Simulation summary

the reaction NiO(iPr-dad)* → Ni(iPr-dad)* + O* on Ni(111) (iPr-dad: 1,4-diisopropyl-1,4-diazabutadiene) was studied in harmonic transition-state theory on r²SCAN+rVV10//rev-vdW-DF2 (remark: the same calculation in rev-vdW-DF2 missed its lab check on barriers; the saddle has no imaginary mode on a rigid slab), where its log10 of the backward rate constant in s⁻¹ (300 °C, per site at unit coverages) equals 13.1.
Within HSE06 on r²SCAN geometries, a Zn atom (bonded to 4 O; 3.88 Å from the defect) at interstitial H (charge -1; as a hydroxyl; nearest metals Zn at 2.3 Å, In at 2.6 Å, Ga at 2.8 Å, In at 2.9 Å and Zn at 3.0 Å) in In-Ga-Zn oxide (amorphous, 5:1:3 metal atomic ratio) (remark: such values missed their lab check; a learned potential made the glass; it may ionize in a larger cell; metals trap two of the electrons, and in HSE06 such forms are almost never as stable as charge +1; the sign means little, as η is near 1) is found to have a quadrupole coupling C_Q of ⁶⁷Zn of -22.0 MHz.
Within LAK on r²SCAN geometries, an O atom (bonded to 1 In, 2 Ga and 1 Zn; 2.79 Å from the defect) at an O vacancy with one H 4.2 Å away (charge -1; as H on metal; the missing O was bonded to 2 In and 2 Ga; the metals nearest to the vacant site are In at 1.6 Å, Zn at 1.8 Å, Ga at 1.9 Å, Ga at 3.1 Å and Ga at 3.6 Å) in amorphous In-Ga-Zn oxide (In:Ga:Zn = 2:3:1) (remark: such values missed their lab check; a learned potential made the glass; it may ionize in a larger cell; metals trap two of the electrons, and in HSE06 such forms are almost never as stable as charge +1) is found to have a quadrupole coupling C_Q of ¹⁷O of -2.98 MHz.
an intermediate of the gas-phase ligand exchange Ru(acac)2(CO)2 + AlCl3 → Ru(acac)Cl(CO)2 + Al(acac)Cl2 (singlet, with both the old and the new bonds; acac: acetylacetonate) was studied in PW6B95-D3(BJ)//ωB97X-D3(BJ) (remark: not checked against measurements), where its enthalpy at 298 K relative to the separated reactants equals -165.2 kJ/mol.
Zn on Si's site next to interstitial Na in diamond cubic Si (space group Fd-3m) (charge 0, spin 1/2, about Cs symmetry, nucleus: Na with 1 Zn at 2.50 Å and 9 Si at 2.54 to 2.83 Å, part of the defect, 2.77 Å from the atom with the most spin) was studied in DD-PBE0 on HSE06 geometries (remark: probably depends on the cell's size), where its quadrupole coupling eQVzz/h of ²³Na equals -1.39 MHz and its net spin on the atom (in its Voronoi cell) equals 0.016 electrons.
Si dangling bond back-bonded to two Si and one O near the SiO2/Si(001) interface (1.2 Å into the Si from interface 1, total charge 0, reaction: Si• + H2 → Si-H + H) was studied in HSE06 (remark: one path at one site in one model; this method missed its lab check), where its reaction energy from separated reactants to separated products equals 0.90 eV.
Within r²SCAN+rVV10, the band of the rock of CH3 bonded to O (6 modes per cell) at the reacting site after the step O-H* + Si(nPr)(OMe)3 → O-Si(OMe)3* + C3H8 on amorphous SiO2 with 4.1 OH per nm² (1.5 nm² cell) (remark: such values missed their lab check in r2SCAN+rVV10; one small patch, and a learned potential made the glass; the product may have lower forms) is found to have a harmonic wavenumber (intensity-weighted mean) of 1202 cm-1 and a harmonic wavenumber with D in place of H of 927 cm-1.
The band of the In-O stretch of OH bonded to Ga and In (mixed with the Ga-O stretch of OH bonded to Ga and In; one mode per cell) at the reacting site before the step O-H* + O-AlMe2* → (O)2AlMe* + CH4 (earlier: AlMe3 monomer binds at O-H and loses Me as CH4) on amorphous InGaZnO4 with 6.9 OH/nm² (cell covering 1.2 square nanometres) was studied in rev-vdW-DF2 (remark: one small patch, and a learned potential made the glass), where its mean length of the stretching bonds equals 2.114 Å.
Within r2SCAN, an O atom (bonded to 4 Zn; 3.71 Å from the defect) at interstitial H (charge +1; as a hydroxyl; nearest metals Zn at 2.4 Å, Zn at 2.6 Å, Zn at 3.1 Å, Ga at 3.1 Å and Zn at 3.1 Å) in Ga-Zn-O in the amorphous phase (Ga:Zn at. ratio 1:5) (remark: not checked against measurements; a learned potential made the glass; without the cell's charged background, about 0.2 eV higher per unit of positive charge; with the core hole its sign may differ) is found to have an initial-state O 1s binding-energy shift (relative to its element's mean in the defect-free film) of -0.01 eV and an initial-state O 1s binding-energy shift (relative to the same atom without the defect) of 0.01 eV.
Within BEEF-vdW on rev-vdW-DF2 geometries, an ordered monolayer of the amine C4H11N (R-NH2 → RNH2*, R = butyl) on bare rutile SnO2(110) (Γ = 4.66 molecules nm⁻², 2/cell) (remark: this kind of calculation missed its lab check; sensitive to the slab's thickness; such changes were mostly too negative; not every molecule is bonded to the surface) is found to have a change in work function on coating (the step in the vacuum level, with no band bending) of -2.14 eV.
a single Si adatom on 4H-SiC(0001), with one H on each top Si atom was studied in r²SCAN+rVV10, where its distance to the nearest H atom (at the easiest hop's saddle) equals 1.65 Å, its height above the clean surface's outermost atom (at the easiest hop's saddle) equals 0.74 Å, its Bader charge (at the easiest hop's saddle) equals 0.66 e and its magnitude of its Hirshfeld spin moment (at the easiest hop's saddle) equals 0.00 μB.
adsorbed RuCl2(CO)3 on the mixed Ru/Si-terminated (110) surface of CsCl-type RuSi with a precoverage of 5.1 Cl atoms per nm² (0.97 nm² of surface per periodic cell) was studied in optB88-vdW//rev-vdW-DF2 (remark: the same calculation in rev-vdW-DF2 missed its lab check on clean surfaces; the surface itself rearranges; an adsorbed state may be short-lived), where its adsorption energy (negative if bound) equals -2.26 eV and its change in adsorption energy from the clean surface (positive if weaker) equals 0.84 eV.
the insertion channel of the gas-phase SiF2 + Ta(CH3)3Cl2 reaction leading to Ta(SiClF2)(CH3)3Cl was studied in collision-limit rate theory on CCSD(T)//ωB97X-D3(BJ) (remark: the same calculation in ωB97M-V missed its lab check on rates; no saddle was found, and the real rate may be far lower; may be far slower at low pressure), where its log10 of an upper bound on the rate constant in cm³ molecule⁻¹ s⁻¹ (100 °C, high-pressure limit) equals -9.5, its log10 of an upper bound on the rate constant in cm³ molecule⁻¹ s⁻¹ (200 °C, high-pressure limit) equals -9.5, its log10 of an upper bound on the rate constant in cm³ molecule⁻¹ s⁻¹ (300 °C, high-pressure limit) equals -9.5 and its log10 of an upper bound on the rate constant in cm³ molecule⁻¹ s⁻¹ (400 °C, high-pressure limit) equals -9.7.
CH3CH2O adsorbed on Ru(0001) precovered with 1.3 dmbd per nm² (1.59 nm² cell, dmbd: 2,3-dimethylbutadiene) was studied in RPBE//rev-vdW-DF2 (remark: the same calculation in rev-vdW-DF2 missed its lab check on clean surfaces), where its formation energy (against CH4(g), H2O(g) and H2(g)) equals 2.04 eV.
Within r²SCAN on HSE06 geometries, Sc(Hf) in HZO (HfZrO4) (space group Pc, No. 7) (polar orthorhombic phase, Hf and Zr in alternate (001) planes, charge 0, spin 1/2, about C1 symmetry, nucleus: O with 1 Sc at 2.16 Å, 1 Hf at 2.25 Å and 1 Zr at 2.27 Å, with the most spin) (remark: a lower, rearranged state exists; in a test radical the isotropic part was over 25% off the all-electron value) is found to have an isotropic ¹⁷O hyperfine coupling a of -87.1 MHz and an axial ¹⁷O hyperfine coupling b (A∥ = a + 2b) of -109 MHz.
An O atom (neighbours Zn at 1.92 Å (which has 4 O), Zn at 2.01 Å (4 O), Zn at 2.03 Å (4 O), Zn at 2.18 Å (5 O)) in In-Zn-O in the amorphous phase (In:Zn at. ratio 1:5) (defect-free quenched configuration #5, spectral broadening 1 eV, measured ZnO peak used as the energy calibration standard) was studied in r²SCAN with a full core hole (remark: such values missed their lab check; a learned potential made the glass), where its onset of the O K-edge absorption (where the cross-section reaches 0.25 Mb) equals 531.53 eV, its centroid of the O K-edge absorption (over 528 to 548 eV) equals 538.55 eV, its peak energy of the O K-edge absorption (1st of 4 peaks) equals 535.0 eV, its peak energy of the O K-edge absorption (2nd of 4 peaks) equals 537.5 eV, its peak energy of the O K-edge absorption (3rd of 4 peaks) equals 542.4 eV and its peak energy of the O K-edge absorption (4th of 4 peaks) equals 545.5 eV.
Within PW6B95-D3(BJ)//ωB97X-D3(BJ), the homogeneous gas reaction VOCl3 + CH3 → VOCl2 + CH3Cl (abstraction route) (remark: the same calculation in ωB97M-V missed its lab check on transition metals' reaction enthalpies) is found to have a reaction enthalpy at 298 K of -51.6 kJ/mol.
Cu replacing Sc at the coincidence heterointerface of Al3Sc(111) and the Ta-terminated (0001) face of WC-prototype TaN (one solute atom per 0.87 nm², with TaN strained -1.6% and -1.6% to fit a 1:4 surface-cell match at 0° rotation) was studied in RPBE (remark: the same calculation in r2SCAN missed its lab check; an idealized interface, with no sites tried inside the TaN; the conductor would break within itself first), where its Rice-Wang change in the work of separation per solute atom (negative if embrittling) (solute on the TaN fracture surface) equals 0.39 eV.
a single Pd adatom on bare GaAs(110) was studied in PBEsol (remark: the same calculation in r2SCAN+rVV10 missed its lab check on barriers; it lies within the top layers, so is no ordinary adatom; the saddle lies beneath the surface), where its hopping diffusion barrier in the second easiest direction equals 1.000 eV.
Within DD-r²SCAN, Ca(Ga)-Mg(Ga) in alpha-gallium nitride (most stable configuration of each charge state) (remark: the pair may not be bound; not checked against measurements) is found to have a lowest principal value of the elastic dipole (positive if it expands the crystal) (charge -2, Fermi level at the valence band top) of 17.9 eV, a middle principal value of the elastic dipole (positive if it expands the crystal) (charge -2, Fermi level at the valence band top) of 19.6 eV and a highest principal value of the elastic dipole (positive if it expands the crystal) (charge -2, Fermi level at the valence band top) of 19.9 eV.
Within transition-state theory on r²SCAN+rVV10, one NH3 molecule in non-crystalline SiOₓ of composition x = 1.75 (Si40O70 cell) (at one cell's bottleneck, in a ring of 8 Si and 8 O atoms, centred 2.12 Å from the nearest atom of the undisturbed glass, closest contact H to O 2.26 Å) (remark: not checked against measurements; the glass is a bond-switching model; uncertain by an order of magnitude or more; a real film may be far more permeable) is found to have a log10 of the permeability in mol/(m s Pa) (that cell's, dilute gas, 200 °C) of -22.9, a log10 of the permeability in mol/(m s Pa) (that cell's, dilute gas, 400 °C) of -20.6 and a log10 of the permeability in mol/(m s Pa) (that cell's, dilute gas, 900 °C) of -18.2.
the gas-phase ligand-exchange TS for WHBr4 + BH3 → WH2Br3 + BH2Br (doublet manifold, reaction step 2 of 2) was studied in ωB97X-V, where its net spin population on the first reactant's atoms equals 0.99.
A Ga atom (neighbours O at 1.85, 1.88 and 1.89 Å; H at 1.60 Å; nearest metal In at 3.04 Å; 1.6 Å from the defect) at an O vacancy holding one H (charge 0; as H on metal; the missing O was bonded to 2 Ga and 1 Zn; nearest metals Ga at 1.8 Å, Ga at 1.9 Å, Zn at 2.1 Å, Zn at 3.5 Å and In at 3.7 Å) in In-Ga-Zn oxide (amorphous, 1:4:1 metal atomic ratio) was studied in HSE06 on r²SCAN geometries (remark: not checked against measurements; a learned potential made the glass; it may ionize in a larger cell; this method's Ga and In couplings were 30 to 70% too small in two measured radicals; the isotropic part lacks core polarization; this form is never the stable one in HSE06), where its isotropic ⁶⁹Ga hyperfine coupling equals 1256 MHz, its principal ⁶⁹Ga hyperfine value (smallest in size) equals 1226 MHz, its principal ⁶⁹Ga hyperfine value (middle in size) equals 1226 MHz and its principal ⁶⁹Ga hyperfine value (largest in size) equals 1317 MHz.
The recoil ejection of Hf from the surface of hydroxylated m-HfO2 (001) bearing 7.6 bridge-bonded OH groups per nm² (kick along the outward normal to the Hf atom, which has 6 Hf-O bonds to the surface and lies 1.70 Å below the highest atom, 1.06 nm² cell at 0 K, one trajectory after a recoil of 12.63 eV, the departing fragment being the kicked atoms with any ligands that hung on them, less any that have broken away) was studied in r²SCAN molecular dynamics (remark: may be off, as the trajectory didn't conserve energy well), where its magnetic moment within the departing fragment's atomic spheres (at 14.8 fs) equals 0.00 μB, its magnetic moment within the departing fragment's atomic spheres (at 31.3 fs) equals 0.00 μB, its magnetic moment within the departing fragment's atomic spheres (at 50.8 fs) equals 0.00 μB, its magnetic moment within the departing fragment's atomic spheres (at 73.3 fs) equals 0.00 μB, its magnetic moment within the departing fragment's atomic spheres (at 103.3 fs) equals 0.00 μB and its magnetic moment within the departing fragment's atomic spheres (at 145.3 fs) equals 0.00 μB.